First-principles data

We ran derived from HSE06, and from a hydrogen-like model (on r2SCAN's band mass), and from the study of a defect (r2SCAN, against HSE06's band edges) on H_{i} in tetragonal lithium indium oxide and found that its H⁺ formation energy at the hydrogen donor level is 1.85 eV.